{"compound": "free-standing (001) slab of monoclinic (P21/c) ZrO2 with 6 cation layers", "system": "each surface carrying 1 added NH3 per 27 Å²", "method": "PBEsol on r2SCAN+rVV10 geometries", "remark": "not checked against measurements; sensitive to the arrangement of H", "absolute difference in E_vac between the top and bottom surfaces [eV]": 0.00}
{"compound": "reaction IrO(MeCp)* → IrO* + (MeCp)* on Ir(211)", "method": "RPBE//rev-vdW-DF2", "E_a from the adsorbed reactant [eV]": 0.52}
{"compound": "amorphous InGaZnO4 (cooled at 270 K/ps)", "system": "O atom (neighbours Ga at 1.85 Å (which has 4 O), In at 2.11 Å (5 O), In at 2.21 Å (6 O); 2.43 Å from the defect) at interstitial H (charge 0; as H on metal; nearest metals Zn at 1.7 Å, In at 2.1 Å, Ga at 2.7 Å, Zn at 2.8 Å and Ga at 3.0 Å)", "method": "LAK on r2SCAN geometries", "remark": "a learned potential made the glass; the structure isn't a minimum in HSE06; this form is never the stable one in HSE06", "one-third of the trace of the ¹⁷O hyperfine tensor [MHz]": -30.3, "oxygen-17 principal hyperfine parameter A of smallest magnitude [MHz]": -4.2, "¹⁷O hyperfine principal value (intermediate in magnitude) [MHz]": -4.7, "oxygen-17 principal hyperfine parameter A of largest magnitude [MHz]": -81.8}
{"compound": "low-cristobalite SiO2 (101) facet terminated by single silanols at 4.9/nm²", "system": "surface O atom (bonded to Si, and to Mg of the adsorbate; accepting an H bond from N; level with the adsorbate-free surface's top heavy atom; one of 2 alike) beside reacted bis(N,N'-diisopropylacetamidinato)magnesium (turned into C16H36MgN4 (with H2 from the slab, on O)), θ = 0.61 nm⁻²", "method": "PBEsol ΔSCF on r2SCAN+rVV10 geometries", "remark": "its lab check passed, but had no case like this; other products may be lower", "O 1s BE (vs. E_vac of the adsorbate-free surface, one-point calibration to experiment) [eV]": 536.17, "O 1s binding energy shift relative to the substrate peak [eV]": -1.77}
{"compound": "the gas-phase dissociative ionization e⁻ + TaOI2 → TaOI⁺ + I + 2 e⁻", "method": "B2GP-PLYP-D3(BJ)//ωB97X-D3(BJ)", "remark": "not checked against measurements", "0 K thermochemical limit for the reaction [eV]": 11.48}
{"compound": "bare W(110)", "system": "reaction HfCp(NMe2)3 → C11H22HfN3* + H* (by C-H scission; HfCp(NMe2)3 = (cyclopentadienyl)tris(dimethylamido)hafnium) at a full inhibitor layer of trimethoxy(phenyl)silane (bound by SiPh(OMe)3 → SiC9H13O3* + ½ H2; 1.3 per nm²), less one molecule per cell,, 1.48 nm² cell, gas at 10 Pa", "method": "transition-state theory on optB88-vdW//r2SCAN+rVV10", "remark": "not checked against measurements; an unconfirmed saddle; with estimated vibrations", "activation energy of the reaction from the adsorbed state, from the local Arrhenius slope at 250 °C [eV]": 0.55, "log10 k_fwd (k_fwd in s⁻¹, adsorbed reactant) at 250 °C": 7.8, "log10 of the fraction of impinging molecules that react at 250 °C": -0.4}
{"compound": "dissociation of gas-phase C2H5F on electron capture into neutral H and a loose fragment complex of overall formula CH2FCH2⁻", "system": "parent molecule: fluoroethane", "method": "r2SCAN-D4//ωB97X-D3(BJ)", "remark": "not checked against measurements", "0 K thermochemical limit for the reaction [eV]": 2.58}
{"compound": "cubic Cu", "space_group": "Fm-3m, #225", "system": "freestanding 0.76 nm thick membrane with (110) surface orientation, made, slab of 6 atomic layers, ordered N adlayer (5.5 atoms/nm²) on the top surface, 300 K, transport along [1-10]", "method": "r²SCAN", "remark": "not checked against measurements; the adsorbed layer is unstable against desorbing as molecules", "ballistic conductance per unit width for a Fermi level shift of -0.2 eV [G₀/nm]": 5.88, "ballistic conductance per unit width for a Fermi level shift of -0.1 eV [G₀/nm]": 4.96, "ballistic conductance per unit width for a Fermi level shift of +0.1 eV [G₀/nm]": 4.29, "ballistic conductance per unit width for a Fermi level shift of +0.2 eV [G₀/nm]": 5.62}
{"compound": "monoclinic HfO2", "space_group": "P21/c, #14", "system": "point defect B_Hf, charge +1, spin 1, about C1 symmetry, nucleus: B with 3 O at 1.36 to 1.40 Å and 1 Hf at 2.55 Å, part of the defect, 3.08 Å from the atom with the most spin", "method": "r2SCAN on HSE06 geometries", "remark": "a lower, rearranged state exists; in a test radical the isotropic part was over 25% off the all-electron value", "¹¹B isotropic HFCC [MHz]": -0.23, "axial part b of the boron-11 hyperfine tensor (where A∥ = a + 2b) [MHz]": -0.29}
{"compound": "the gas-phase reaction GaH2(OiPr) → GaH3 + Me2CO", "method": "PBE0-D3(BJ)", "remark": "not checked against measurements", "ΔH_rxn at 298 K [kJ mol⁻¹]": 115.8, "entropy of reaction at 298 K and 1 bar [J/(mol K)]": 155}
{"compound": "monoclinic Ga2O3", "system": "point defect Ca_Ga, most favourable atomic arrangement for each defect charge", "method": "DD-r2SCAN", "remark": "the supercell may bias an open shell's anisotropy; not checked against measurements", "algebraically smallest eigenvalue of P_ij, the elastic dipole tensor, in the 0 charge state (positive if the crystal expands) [eV]": 13.2, "median of the three elastic dipole tensor eigenvalues for the defect with charge 0 (positive when the crystal tends to expand) [eV]": 16.9, "elastic dipole tensor, max. principal value (q = 0, > 0 for expansion) [eV]": 19.3}
{"compound": "atomic S adsorbed on bare Ge(100), with buckled dimers (p(2×2))", "system": "coverage 0.78 per nm²", "method": "r2SCAN+rVV10", "net atoms-in-molecules (Bader) charge on the adsorbate [e]": -0.73, "adsorbate-induced shift of the vacuum level [eV]": 0.22, "modulus of the adsorbate's Hirshfeld-projected spin magnetic moment [μB]": 0.00}
{"compound": "Mo(110) (clean surface)", "system": "surface Mo atom (bonded to H and 10 Mo, and to Si of the adsorbate; level with the adsorbate-free surface's top heavy atom; one of 2 alike) beside reacted SiH4 (split into SiH (on Mo) and 3 × H (on Mo)), θ = 0.89 nm⁻²", "method": "PBEsol ΔSCF on r2SCAN+rVV10 geometries", "remark": "its lab check passed, but had no case like this; other products may be lower", "Mo 3d5/2 BE (vs. E_F, one-point calibration to experiment) [eV]": 227.67, "Mo 3d5/2 binding energy shift relative to the substrate peak [eV]": -0.23}
{"compound": "surface reaction Al(CH3)3_ads → Al(CH3)2_ads + CH3_ads at the Al-terminated (001) surface of θ-CuAl2", "method": "r2SCAN+rVV10//rev-vdW-DF2", "remark": "the same calculation in rev-vdW-DF2 missed its lab check", "E_a from the adsorbed reactant [eV]": 0.10, "saddle-point energy with respect to the gaseous reactant [eV]": -1.03}
{"compound": "gas-phase dissociation Mg(OAc)⁺ → Mg + OAc⁺ (rearranged)", "method": "ωB97M-V//ωB97X-D3(BJ)", "remark": "not checked against measurements", "dissociation energy (T = 0 K) [eV]": 4.44}
{"compound": "an isolated pair of neutral Ge atoms", "system": "lowest electronic state found", "method": "scalar-relativistic r2SCAN", "energy separation of the two lowest-lying electronic configurations found at an internuclear distance of 2 Å [eV]": 0.54}
{"compound": "tetragonal TiAl", "space_group": "P4/mmm, #123", "system": "freestanding 0.92 nm thick membrane with (111) surface orientation, made, 4 atomic layers thick, indices refer to the four-atom unit cell", "method": "r²SCAN", "remark": "magnetic here, unlike the bulk, perhaps spuriously; functionals differ widely on its moments", "DOS at E_F [states/(eV atom)]": 0.613}
{"compound": "wurtzite AlN doped with 83.3% Ga on the cation sites", "system": "zero pressure, one Ga40Al8N48 SQS, single-domain state", "method": "r²SCAN", "remark": "not checked against measurements", "C11 [GPa]": 368, "C12 [GPa]": 133, "C13 [GPa]": 96, "C33 [GPa]": 401, "C44 [GPa]": 101}
{"compound": "gaseous SeS2", "system": "name: selenium disulfide", "method": "ωB97X-D3(BJ)", "Se–S distance (center to ligand) [angstrom]": 2.048, "angle subtended at Se by two S atoms [degrees]": 112}
{"compound": "pristine am-Al2O3 surface", "system": "Cl atom (in Cl2Si; bonded to Si; one of 2 alike) of reacted SiCl4 (split into Cl2Si (on O) and 2 × Cl (on Al)), θ = 0.90 nm⁻²", "method": "PBEsol ΔSCF on r2SCAN+rVV10 geometries", "remark": "not checked against measurements; one small patch, and a learned potential made the glass; other products may be lower", "ΔE_B(Cl 2p3/2) relative to Si-bonded Cl in SiCl4 gas [eV]": -0.25}
{"compound": "an O vacancy near the interface of amorphous Al2O3 on amorphous InGaZn4O7", "system": "2.2 Å into the amorphous InGaZn4O7 from interface 1, at a site bonded to 4 Zn", "method": "HISS", "remark": "one site in one model; the glass itself may hold the carrier; a lower structure may be missing; the same calculation in HSE06 missed its lab check", "Fermi level above the amorphous InGaZn4O7 VBM at which charge states +2 and 0 have equal formation energy [eV]": 2.55}
{"compound": "transformation of surface-bound Cp into surface-bound CHCHCHCHCH on Ru(10-11)", "method": "rev-vdW-DF2", "carbon–carbon distance in the transition structure (bond being broken) [angstrom]": 1.94, "ν‡ (magnitude of the imaginary frequency, fixed slab) [cm-1]": 432, "Q_ads^TS (Bader, net) [e]": -0.72, "ΔZPE‡ (forward) [eV]": -0.06}
{"compound": "Pca2₁ Hf0.5Zr0.5O2 with 3.12% Ca on cation sites, compensated by vacancies on 1.56% of O sites", "system": "coherent with the (111) plane of the polar phase at -2% biaxial strain, in its own most stable orientation, one SQS supercell (Zr16Hf15CaO63)", "method": "r2SCAN+rVV10", "remark": "not checked against measurements", "theoretical band-gap energy (counting any defect levels) [eV]": 4.0}
{"compound": "isolated system of one neutral manganese atom and one neutral rhenium atom", "system": "spin treatment: unrestricted, state: lowest found", "method": "scalar-relativistic r2SCAN", "⟨S^2⟩ at 2.2 Å separation": 5.28}